Formula & Symmetry & Case & Theory & Remark & E$_{form}$ [eV] \\
\hline
tetragonal Mg$_{4}$La$_{5}$Al & P4/mmm & point defect Mg$_{\mathrm{Al}}^{×}$, pure-element reservoirs, 40-atom supercell & optB88-vdW & doubtful: it includes the strain energy of another functional's geometry & 0.49 \\
orthorhombic Fe$_{5}$Pt$_{6}$Ni & Cmmm & point defect Fe$_{\mathrm{Pt}}^{×}$ (next to 6 Fe, 2 Ni and 4 Pt), pure-element reservoirs, 36-atom supercell & r2SCAN & - & 0.65 \\
monoclinic TaAu$_{4}$ & C2/m & point defect Au$_{\mathrm{Ta}}^{×}$, Au-rich limit, 30-atom supercell & r2SCAN & - & -0.45 \\
cubic Cs$_{2}$SiH$_{6}$ & Fm$\bar{3}$m & point defect H$_{\mathrm{i}}^{×}$, pure-element reservoirs, 36-atom supercell & r²SCAN+D4 & doubtful: it includes the strain energy of another functional's geometry & 1.20 \\
monoclinic CaPd$_{6}$Cu$_{6}$ & C2/m & point defect Cu$_{\mathrm{Pd}}^{×}$ (site 3 of 3), pure-element reservoirs, 26-atom supercell & HSE06 & doubtful: it includes the strain energy of another functional's geometry & 0.50 \\
trigonal Sr$_{2}$NiCu$_{3}$Si$_{2}$ & P3m1 & point defect B$_{\mathrm{i}}^{×}$, pure-element reservoirs, 32-atom supercell & BEEF-vdW & doubtful: it includes the strain energy of another functional's geometry & 1.44 \\
monoclinic Sc$_{5}$TiAs$_{6}$ & C2/m & point defect As$_{\mathrm{i}}^{×}$, pure-element reservoirs, 36-atom supercell & PET-MAD-S 1.6 (machine-learned potential) & - & 3.77 \\
cubic HfRhNiSn & F$\bar{4}$3m & point defect Rh$_{\mathrm{Hf}}^{×}$, pure-element reservoirs, 32-atom supercell & BLYP & doubtful: it includes the strain energy of another functional's geometry & 1.28 \\
Ba2Zn2AsSbF2 & P4mm & neutral Sb vacancy, 32-atom cell, from the pure elements & r2SCAN & - & 2.35 \\
trigonal Ba$_{3}$Hf$_{2}$MnO$_{9}$ & P$\bar{3}$m1 & point defect Li$_{\mathrm{i}}^{×}$, pure-element reservoirs, 30-atom supercell & PBEsol & doubtful & 0.66 \\
tetragonal KAgC$_{2}$ & P4/mmm & point defect v$_{\mathrm{Ag}}^{×}$, pure-element reservoirs, 32-atom supercell & MACE-MPA-0 (machine-learned potential) & - & 1.78 \\
RbLi2SbSe4 & I-42m & neutral Sb vacancy, 64-atom cell, from the pure elements & PET-OMAD-S (machine-learned potential) & doubtful & 1.43 \\
Ta4SnC2As & P-6m2 & neutral Ta interstitial, 32-atom cell, from the pure elements & HSE06 & doubtful: it includes the strain energy of another functional's geometry & 5.11 \\
tetragonal Pt$_{9}$Zn$_{2}$In & P4/mmm & point defect v$_{\mathrm{Zn}}^{×}$, pure-element reservoirs, 24-atom supercell & PET-OMat-S (machine-learned potential) & - & 2.15 \\
tetragonal strontium aluminum niobate & I4/m & point defect v$_{\mathrm{O}}^{×}$ (site 1 of 2), pure-element reservoirs, 40-atom supercell & HSE06 & doubtful: it includes the strain energy of another functional's geometry & 6.61 \\
Al2GaInP4 & P222_1, No. 17 & neutral P vacancy (V(P)) (next to 2 Al, 1 Ga and 1 In), 32-atom cell, chemical potentials of the pure elements & PBEsol & - & 3.21 \\
Fe3CoP4 & Pm & neutral P vacancy (site 3 of 4), 32-atom cell, from the pure elements & r2SCAN & doubtful: it includes the strain energy of another functional's geometry & 2.66 \\
WGa4 & Im-3m & neutral W vacancy, 40-atom cell, W-rich & MS-B86bl & doubtful: it includes the strain energy of another functional's geometry & 3.93 \\
cubic RuPdAs & F$\bar{4}$3m & point defect As$_{\mathrm{i}}^{×}$, pure-element reservoirs, 48-atom supercell & HSE06 & doubtful: it includes the strain energy of another functional's geometry & 0.62 \\
monoclinic YCuS$_{2}$ & P2$_{1}$/c & point defect v$_{\mathrm{Cu}}^{×}$, pure-element reservoirs, 32-atom supercell & PET-OMat-S (machine-learned potential) & - & 0.24 \\
InGa3Se3S & - & neutral S vacancy in a sheet, 48-atom cell, from the pure elements & PET-OMAD-S (machine-learned potential) & - & 2.96 \\
rhombohedral potassium metatantalate & R$\bar{3}$ & point defect v$_{\mathrm{K}}^{×}$, pure-element reservoirs, 40-atom supercell & HSE06 & doubtful: it includes the strain energy of another functional's geometry & 5.46 \\
rhombohedral K$_{3}$AuSe$_{2}$ & R$\bar{3}$c & point defect v$_{\mathrm{Au}}^{×}$, pure-element reservoirs, 24-atom supercell & SevenNet-0 (machine-learned potential) & - & 1.27 \\
tetragonal Mg$_{5}$CuZn$_{4}$ & P4/mmm & point defect O$_{\mathrm{i}}^{×}$, pure-element reservoirs, 40-atom supercell & BEEF-vdW & doubtful: it includes the strain energy of another functional's geometry & -2.97 \\